Calculated properties

formula & system & method & remark & electronic energy of the quintet relative to the triplet [eV] \\
\hline
gaseous Fe(OAc)3⁺ & triplet, cation of: tris(acetato)iron & B2GP-PLYP-D3(BJ)//ωB97X-D3(BJ) & the quintet is spin-contaminated, so the true gap may differ much; spin-contaminated & 0.71 \\